{"formula": "isolated H2S molecule on an unsupported 1H-MoS2 monolayer containing a one-ring hole (three Mo columns and three S columns removed)", "case": "dissociated and chemically bound to the sheet", "xc": "rev-vdW-DF2 on r2SCAN+rVV10 geometries", "remark": "one such state, which may not be the lowest", "μ_anti,max (PAW sphere) [μ_B]": 1.17, "m_max in the PAW sphere [μ_B]": 1.17}
{"formula": "one He atom on free-standing 1H-MoS2 monolayer containing one O_S substitution in the upper S sublayer", "case": "at the saddle point for passage through the sheet", "xc": "RPBE-D3(0) on r2SCAN+rVV10 geometries", "μ_anti,max (PAW sphere) [μ_B]": 0.35, "m_max in the PAW sphere [μ_B]": 0.38}
{"formula": "one He atom on free-standing monolayer 1H-MoSe2 with O in place of one Se of the upper face", "case": "at the transition state for passing through", "xc": "HSE06-D3(BJ) on r2SCAN+rVV10 geometries", "μ_anti,max (PAW sphere) [μ_B]": 0.80, "m_max in the PAW sphere [μ_B]": 0.82, "calculated occupied–unoccupied gap at the Brillouin-zone centre (81-atom periodic sheet) [eV]": 1.42}